Calculated properties

1. Mo(110)-(2×1) with 0.5 ML of O in threefold hollow sites, surface Mo atom (bonded to O and 10 Mo, and to O of the adsorbate; 1.1 Å below the adsorbate-free surface's top heavy atom) beside intact adsorbed tBuCOOH, coverage 0.89 × 10¹⁴ cm⁻²: r2SCAN ΔSCF on r2SCAN+rVV10 geometries (remark: its lab check passed, but had no case like this) core-level Mo 3d5/2 binding energy (from the Fermi level, calibrated to one measured line) 228.20 eV, core-level Mo 3d5/2 binding-energy shift (relative to the substrate's own line) 0.30 eV, initial-state part of the Mo 3d5/2 shift (relative to the substrate's own line) 0.44 eV, final-state (screening) part of the Mo 3d5/2 shift (relative to the substrate's own line) -0.14 eV